DFT results

| compound | system | method | zero-point vibrational energy (ZPVE) [eV] |
|---|---|---|---|
| gaseous Ir(NMe2)2⁻ | singlet, anion of: bis(dimethylamido)iridium | ωB97X-D3(BJ) | 4.426 |
| gaseous ZnCl(iPr-amd) | name: chloro(N,N'-diisopropylacetamidinato)zinc | ωB97X-D3(BJ) | 6.720 |
| gaseous RhF2 | name: rhodium difluoride | ωB97X-D3(BJ) | 0.099 |
| gaseous TiCl3(OMe) | name: trichloro(methoxo)titanium | ωB97X-D3(BJ) | 1.269 |